Computed values

formula, space group, case, method, remark, electron effective mass [m_e]
RbKCdO2 (rubidium potassium cadmium oxide), "I4mm, tetragonal", -, WC, -, 0.65
Na2ScBiSe2S2, "P2/m, monoclinic", +1.5% equibiaxial strain in (001), DFT-r2SCAN, doubtful, 0.84
Li2CdSiS2Se2, "C2, monoclinic", -, DFT (LDA), -, 0.21
Ga5Al3PSb7, "Pmm2, orthorhombic", -, AM05, doubtful: the gap is so narrow that the bands may be inverted, 0.13
C4H8N3O4P, P1, -, LMBJ, doubtful, 7.62
CdP2, Pna21, +2% biaxial strain in the (100) plane, MVS, -, 0.54
Li2Lu2Pd2SnSi, R3m, on the lattice of Li2Lu2Pd2SiGe, DFT-PBEsol, -, 0.49
tetragonal SrSnO3, I4/mcm, +3% biaxial strain in the (001) plane, N12, -, 0.29
Si3C4, C2/m, +3% shear strain between [100] and [010], GFN1-xTB (tight binding), -, 0.64
Zn2MoO4 (zinc molybdenum oxide), "C2/c, monoclinic", -, DFT-PBEsol, doubtful, 0.43
C8H6Se2, "P21/c, monoclinic", 2 GPa, DFT (LDA), doubtful, 1.58
Pb4S2SeTe, "I-42m, tetragonal", -, HSEsol, -, 0.39
calcite-type FeBO3, R-3c, -1% uniaxial strain along [0001], DFT-PBEsol, doubtful, 1.72
Rb3SbF6, "R3, rhombohedral", "+2% (0001) biaxial strain, out-of-plane dimension fixed", DFT-HSE06, doubtful, 1.84
BaCu2TiS4 (barium copper titanium sulfide), "I222, orthorhombic", -, DFT (LDA), -, 0.86
CoTeBr, "P21/m, monoclinic", -, DFT (LDA), -, 0.46
La2TaNbO8 (lanthanum tantalum niobium oxide), "C2, monoclinic", -1.6% equibiaxial strain in (100), DFT-HSE06, doubtful, 1.15
Mg7S5Se2, "R-3m, rhombohedral", -2.4% equibiaxial strain in (0001), DFT-PBEsol, -, 0.33
C2H12N12O4, "C2/c, monoclinic", 2 GPa, TASK, -, 7.46
MgScNO, "Pbcm, orthorhombic", 4.5 GPa, TASK, -, 0.68
AuCl3 (gold chloride), "P21/c, monoclinic", 8 GPa, DFT (LDA), -, 1.47
Hg2Be3Se3Te2, "Cm, monoclinic", "+2% strain along the [010] axis, no transverse cell relaxation", DFT-r2SCAN, -, 0.15
cubic perovskite KMnCl3, -, -, r2SCAN+rVV10, doubtful, 2.85
Ga3Al3Sb2PAs3, "Cm, monoclinic", uniaxially strained by +1.5% along [100], DFT-HSE06, -, 0.24